gas-phase dissociative electron attachment e⁻ + SiF2(NMe2) → SiF2 + NMe2⁻ by ωB97M-V//ωB97X-D3(BJ) (remark: not checked against measurements) -> 0 K thermochemical threshold energy 1.39 eV
the gas-phase ion-pair formation e⁻ + Ir(C5Me5)(C2H4)2 → Ir(C5Me5)(C2H4)⁻ + C2H4⁺ + e⁻ by ωB97M-V//ωB97X-D3(BJ) (remark: not checked against measurements) -> 0 K thermochemical threshold energy 11.67 eV
Cl⁻ + RuH<sub>2</sub>Cl⁺ (rearranged) ion-pair channel of gas-phase RuH<sub>2</sub>Cl<sub>2</sub> under electron impact by B2GP-PLYP-D3(BJ)//ωB97X-D3(BJ) (remark: not checked against measurements; a ground state's spin is unsure) -> 0 K thermochemical threshold energy 8.43 eV
B(OH) + F⁻ channel of DEA to gaseous BF(OH) by r2SCAN-D4//ωB97X-D3(BJ) (remark: not checked against measurements) -> 0 K thermochemical threshold energy 2.15 eV